r2SCAN predicts that one H atom captured by the Ti monovacancy in TiC (titanium carbide) (#225) (H adjacent to 5 Ti, with C of the host shifted off the regular lattice sites) has a d_min(H-Ti) of 1.99 angstrom, a distance from H to the nearest ideal C lattice site (vacant) of 0.28 angstrom and an off-centre distance of H from the nearest Ti vacancy site of 2.4 angstrom.
r2SCAN gives interstitial H in Ti2AlC (P63/mmc) (another low site, H next to 3 Ti and 3 Al and 1 C, 2.07 Å from the nearest ideal Ti site) a d_min(H-Ti) of 2.04 angstrom, a d_min(H-Al) of 2.21 angstrom and a d_min(H-C) of 2.33 angstrom.
r2SCAN gives hydrogen at an interstitial site in TiN (titanium nitride) (#225) (energetically preferred site, H with 4 Ti and 4 N neighbors) a d_min(H-Ti) of 1.80 angstrom, a d_min(H-N) of 1.96 angstrom and a separation of the hydrogen atom from the closest ideal H-neighboring nitrogen lattice site of 1.84 angstrom.
r2SCAN predicts that one H atom captured by the Ti monovacancy in TiAl₃ (titanium trialuminide) (#139) (H with 1 Ti and 3 Al neighbors) has a d_min(H-Ti) of 1.87 angstrom, a d_min(H-Al) of 1.87 angstrom, a H distance to the closest unrelaxed Al site (occupied sites only) of 1.75 angstrom and an off-centre distance of H from the nearest Ti vacancy site of 2.0 angstrom.